Calculated properties

At the r²SCAN+rVV10 level, MoSe2 (P-6m2) (remark: has imaginary modes) shows a most imaginary phonon frequency of -10 cm^-1 and an upper limit of the phonon spectrum of 355 cm^-1.